Simulation summary

## Eu3(BO3)2 (C2/c)
HSE06 hybrid DFT results
calculated direct band gap: 2.36 eV

## baddeleyite (ZrO2)
r2SCAN meta-GGA results
conduction-band density-of-states effective mass: 2.9 mₑ
conduction-band effective DOS at 300 K: 1.3e+20 cm^-3
E_CB2 − E_CB1: 0.26 eV
hole effective mass: 2.5 mₑ
valence-band density-of-states effective mass: 4.1 mₑ
effective DOS N_v (T = 300 K): 2.1e+20 cm^-3